DFT results

| Crystal | System | Method | Remark | Result |
|---|---|---|---|---|
| TiN(100) (clean surface) | reaction MoCl5 → MoCl5* (between the inhibitors) at a full inhibitor layer of methanethiol (bound by MeSH → CH3S* + ½ H2; 6.2 per nm²), 1.78 nm² periodic slab model | rev-vdW-DF2//r2SCAN+rVV10 | not checked against measurements; the top may be a constrained point on the way into the layer | transition-state energy (relative to the separated reactants) -0.79 eV |
| hydrogenated amorphous silicon-carbon alloy (a-SiC:H) with 42 at.% H (model composition Si₄₀C₄₄H₆₀) | reaction Si-H + HF → Si-F + H2 of one molecule with one Si-H bond, minimum from a search over such bonds | rev-vdW-DF2 on r2SCAN+rVV10 geometries | barely checked against measurements; the glass is a bond-switching model; probably about 0.2 eV too low, to judge by coupled cluster on molecules | transition-state energy (relative to the free gas and the empty glass) 0.77 eV |
| otherwise H-terminated 4H-SiC(000-1) with bilayer steps | reaction SiH3CH3(g) → SiH2CH3* + H* (dissociative adsorption) at two neighbouring atoms of a step's edge (bare Si and bare Si), 2.62 nm² simulation cell | RPBE//r2SCAN+rVV10 | r2SCAN+rVV10 missed its lab check on barriers; a barrierless path may exist; a spin crossing wasn't calculated; a structure isn't fully relaxed; its electronic state is in doubt | transition-state energy (relative to the separated reactants) 0.29 eV |
| amorphous HfO2 with 6.7 OH per nm², carrying the product of O-H* + RuCp2 → O-Ru(C5H5)* + CpH | reaction Ru(C5H5)* + H2 → RuH(C5H5)* + H* (with that H on an atom that held the fragment), 1.19 nm² periodic slab model | rev-vdW-DF2//r2SCAN+rVV10 | not checked against measurements; one patch of a glass that a learned potential made | transition-state energy (relative to the separated reactants) 0.58 eV; reaction energy (from the separated reactants to the adsorbed products) 0.56 eV |
| amorphous Si₂₈B₆P₄O₇₅ (BPSG, 3 B : 2 P : 14 Si) | reaction P=O + H2O → P(OH)-OH of one molecule with one P=O bond, averaged over 3 representative bonds | r2SCAN+rVV10 | barely checked against measurements; the glass is a bond-switching model; probably about 0.2 eV too low, to judge by coupled cluster on molecules | transition-state energy (relative to the free gas and the empty glass) 0.85 eV |
| a-SiO₂ (4.1 F/nm²) | etch step (*O)SiF3 + HF(g) + NH3(g) → *OH + NH3(g) + SiF4(g) (HF breaking the last Si-O back bond, with NH3 as the proton's relay; once the site has reacted with 1 HF), at the Si atom initially coordinated to three F at 1.56, 1.57 and 1.57 Å and one O at 1.61 Å, breaking the 1.61 Å bond, 1.45 nm² supercell | RPBE//r2SCAN+rVV10 | r2SCAN+rVV10 missed its lab check on barriers; a barrierless path may exist; a higher saddle may lie on the way; one patch of a glass that a learned potential made; one site of one small amorphous model; the saddle covers only a later part of the step; the surface is metastable, as it has a lower form | transition-state energy (relative to the separated reactants) -0.49 eV |
| clean (0001) facet of Ru | reaction [C6H6N]* + Hf(MeCp)2Me(OMe) → Me* + [C6H6N]Hf(MeCp)2(OMe)* (Hf(MeCp)2Me(OMe) = methoxo(methyl)bis(methylcyclopentadienyl)hafnium) at a full inhibitor layer of aniline (bound by aniline → C6H6N* + ½ H2; 1.9 per nm²), 1.57 nm² periodic slab model | rev-vdW-DF2//r2SCAN+rVV10 | not checked against measurements | transition-state energy (relative to the separated reactants) -0.21 eV; activation barrier (from the adsorbed state) 0.69 eV; reaction energy (from the separated reactants to the adsorbed products) -1.38 eV |
| clean (110) facet of Mo | reaction Ru(tmm)(CO)3 → C7H5O3Ru* + H* (by C-H scission; Ru(tmm)(CO)3 = tricarbonyl(trimethylenemethane)ruthenium) at a full inhibitor layer of acetylacetone (enol) (bound by Hacac → C5H7O2* + ½ H2; 3.3 per nm²), less one molecule per cell,, 1.54 nm² periodic slab model | rev-vdW-DF2//r2SCAN+rVV10 | not checked against measurements | transition-state energy (relative to the separated reactants) 0.42 eV; activation barrier (from the adsorbed state) 0.81 eV; shift of the transition-state energy by the inhibitor (inhibited less uninhibited surface, each at its best site) 5.02 eV; reaction energy (from the separated reactants to the adsorbed products) -0.69 eV |